DFT results

monoclinic HfO2 in P21/c, point defect In_Hf, chemical potentials referenced to the elemental phases; HSE06 hybrid DFT (remark: a hybrid suits this metal reservoir poorly; not checked against measurements); energy of defect formation with the Fermi level at the gap centre: 6.54 eV; most stable charge state with the Fermi level at midgap: -1 e; formation energy in the +2 charge state with the Fermi level at the valence band maximum: 7.25 eV; formation energy in the +1 charge state with the Fermi level at the valence band maximum: 7.46 eV; formation energy in the -1 charge state with the Fermi level at the valence band maximum: 9.38 eV
rutile TiO2 in P42/mnm, point defect Cl_O, chemical potentials referenced to the elemental phases; HSE06 hybrid DFT (remark: not checked against measurements); energy of defect formation with the Fermi level at the gap centre: 2.25 eV; most stable charge state with the Fermi level at midgap: 1 e; formation energy in the +1 charge state with the Fermi level at the valence band maximum: 0.55 eV; formation energy in the 0 charge state with the Fermi level at the valence band maximum: 3.77 eV
sphalerite-type CdTe, point defect Cu_Cd, chemical potentials referenced to the elemental phases; rev-vdW-DF2 with HSE06 band edges (remark: not checked against measurements); energy of defect formation with the Fermi level at the gap centre: 0.97 eV; most stable charge state with the Fermi level at midgap: -1 e
HfZrO4 in Cmmm, point defect Fe_Hf, chemical potentials referenced to the elemental phases; r2SCAN with HSE06 band edges (remark: not checked against measurements); energy of defect formation with the Fermi level at the gap centre: 6.91 eV; most stable charge state with the Fermi level at midgap: -1 e
h-BN, point defect W_B, chemical potentials referenced to the elemental phases; HSE06 hybrid DFT (remark: a hybrid suits this metal reservoir poorly; not checked against measurements); energy of defect formation with the Fermi level at the gap centre: 7.81 eV; most stable charge state with the Fermi level at midgap: 1 e; formation energy in the +2 charge state with the Fermi level at the valence band maximum: 4.08 eV; formation energy in the +1 charge state with the Fermi level at the valence band maximum: 5.05 eV; formation energy in the 0 charge state with the Fermi level at the valence band maximum: 8.12 eV; formation energy in the -1 charge state with the Fermi level at the valence band maximum: 11.91 eV
zinc-blende GeSi, point defect Sr_Ge, chemical potentials referenced to the elemental phases; rev-vdW-DF2 with HSE06 band edges (remark: not converged with the cell's size; not checked against measurements); energy of defect formation with the Fermi level at the gap centre: 2.58 eV; most stable charge state with the Fermi level at midgap: -1 e
4H-SiC, point defect Pd_C, substitution at the 2b Wyckoff site, 4-fold coordinated by silicon, mean distance 1.88 Å, chemical potentials set to those of the pure elements; r2SCAN with HSE06 band edges (remark: not converged with the cell's size; not checked against measurements); energy of defect formation with the Fermi level at the gap centre: 4.73 eV; most stable charge state with the Fermi level at midgap: 2 e
greenockite (CdS), point defect Cr_i, chemical potentials referenced to the elemental phases; rev-vdW-DF2 with HSE06 band edges (remark: a lower state may be missing; not checked against measurements); energy of defect formation with the Fermi level at the gap centre: 1.52 eV; most stable charge state with the Fermi level at midgap: 2 e
zinc-blende AlAs in F-43m, Ge on Al's site, with the pure elements as reservoirs; rev-vdW-DF2 with HSE06 band edges (remark: not checked against measurements); energy of defect formation with the Fermi level at the gap centre: 1.29 eV; most stable charge state with the Fermi level at midgap: 1 e
ZrO2 in Pca21, point defect Au_i, chemical potentials referenced to the elemental phases; r2SCAN with HSE06 band edges (remark: a lower state may be missing; not checked against measurements); energy of defect formation with the Fermi level at the gap centre: 6.74 eV; most stable charge state with the Fermi level at midgap: 1 e
YAl3N4 in Cm, point defect As_Al, ordered alloy, Wyckoff position 2a, coordinated by 4 N at an average distance of 1.96 Å, chemical potentials referenced to the elemental phases; r2SCAN with HSE06 band edges (remark: not checked against measurements); energy of defect formation with the Fermi level at the gap centre: 4.18 eV; most stable charge state with the Fermi level at midgap: 2 e
monoclinic As2Se3 in P21/c, interstitial P, with the pure elements as reservoirs; rev-vdW-DF2 with HSE06 band edges (remark: a lower state may be missing; not checked against measurements); energy of defect formation with the Fermi level at the gap centre: 1.33 eV; most stable charge state with the Fermi level at midgap: -1 e